Simulation summary

When cristobalite-type GeO<sub>2</sub> [P4<sub>1</sub>2<sub>1</sub>2] is calculated with MVS, the hole conductivity effective mass (directional harmonic mean) is 2.697 m_e. We ran DFT-PBEsol on Cs<sub>2</sub>CdSbH [P2<sub>1</sub>/m] (remark: doubtful) and found that its hole conductivity effective mass (directional harmonic mean) is 2.551 m_e. We ran DFT-PBEsol on Lu3CuO6 [P-1] (+3% uniaxial strain along [010]) (remark: doubtful) and found that its hole conductivity effective mass (directional harmonic mean) is 1.345 m_e. We ran mBEEF on Cd<sub>3</sub>Pb<sub>2</sub>Se<sub>5</sub> [Imm2] and found that its hole conductivity effective mass (directional harmonic mean) is 0.907 m_e. We ran DFT-PBEsol on K2AuCuSe2 [C2/m] and found that its hole conductivity effective mass (directional harmonic mean) is 0.357 m_e. We ran PBEsol+D3(BJ) on K2LiGaF6 [Fm-3m] (at 10 GPa) (remark: doubtful) and found that its hole conductivity effective mass (directional harmonic mean) is 2.245 m_e. When 15R-SiC [R3m] (+1.6% uniaxial strain along [1-100]) is calculated with GFN1-xTB (tight binding), the hole conductivity effective mass (directional harmonic mean) is 1.042 m_e, the energy difference ΔE with respect to the unstrained lattice is 3.128 meV atom⁻¹ and the σ (uniaxial, tension positive) is 5.540 GPa. Experiment gives unstrained SiC (alpha, wurtzite, P63mc) a hole mass of 1 m_e (300 K). When Cs<sub>2</sub>AuBi [Cmcm] (under biaxial strain of +3% in the (100) plane, other dimensions fixed) is calculated with DFT-HSE06 (remark: doubtful), the hole conductivity effective mass (directional harmonic mean) is 1.330 m_e. We ran rSCAN on α-V<sub>2</sub>O<sub>5</sub> (under +3% shear between [001] and [010]) and found that its hole conductivity effective mass (directional harmonic mean) is 2.504 m_e. We ran DFT-PBEsol on LaScAl2O6 [P4/mmm] (at 9 GPa) and found that its hole conductivity effective mass (directional harmonic mean) is 0.815 m_e. We ran MGGAC on Ba3PbO4 [Cmmm] and found that its hole conductivity effective mass (directional harmonic mean) is 0.767 m_e. We ran DFT-r2SCAN on C6H12N3OP [R3m] and found that its hole conductivity effective mass (directional harmonic mean) is 1.947 m_e. When C<sub>8</sub>H<sub>18</sub>N<sub>2</sub>O<sub>4</sub> [C2/m] is calculated with optB86b-vdW (remark: doubtful), the hole conductivity effective mass (directional harmonic mean) is 3.985 m_e. We ran rev-vdW-DF2 on Sr<sub>2</sub>GaSe<sub>4</sub> [P2<sub>1</sub>/c] and found that its hole conductivity effective mass (directional harmonic mean) is 1.430 m_e. We ran DFT-PBEsol on scheelite-type BaWO<sub>4</sub> [I4<sub>1</sub>/a] (remark: doubtful) and found that its hole conductivity effective mass (directional harmonic mean) is 2.859 m_e. When In<sub>3</sub>GaAl<sub>3</sub>P<sub>7</sub> [R3m] is calculated with DFT-r2SCAN, the hole conductivity effective mass (directional harmonic mean) is 0.323 m_e. When SnBr2 [Pnma] (-3% uniaxial strain along [001]) is calculated with r2SCAN+rVV10 (remark: doubtful), the hole conductivity effective mass (directional harmonic mean) is 0.799 m_e. We ran r2SCAN+rVV10 on AgCrP<sub>2</sub>S<sub>6</sub> [P2/c] (uniaxial [001] strain of +2.4%) (remark: not the ground state; doubtful) and found that its hole conductivity effective mass (directional harmonic mean) is 0.965 m_e. We ran HISS on C<sub>20</sub>H<sub>16</sub>Br<sub>2</sub> [P-1] (-1.5% equibiaxial strain in (001)) (remark: doubtful) and found that its hole conductivity effective mass (directional harmonic mean) is 6.136 m_e. When C10H6P4O4 [Fmmm] is calculated with rVV10 (remark: doubtful: the gap is so narrow that the bands may be inverted), the hole conductivity effective mass (directional harmonic mean) is 0.185 m_e. When C<sub>8</sub>H<sub>26</sub>Al<sub>2</sub>N<sub>4</sub> [P-1] is calculated with mBEEF, the hole conductivity effective mass (directional harmonic mean) is 3.202 m_e. We ran DFT (LDA) on Ba<sub>2</sub>Hg<sub>4</sub>Si<sub>3</sub>GeO<sub>14</sub> [Pm] and found that its hole conductivity effective mass (directional harmonic mean) is 2.433 m_e. When C<sub>7</sub>H<sub>6</sub>ClNO<sub>2</sub> [P-1] (3 GPa) is calculated with rVV10, the hole conductivity effective mass (directional harmonic mean) is 2.875 m_e. We ran BLYP+D3(BJ) on CdZnTe<sub>2</sub> [Pna2<sub>1</sub>] (uniaxial [001] strain of -1.2%) and found that its hole conductivity effective mass (directional harmonic mean) is 0.182 m_e.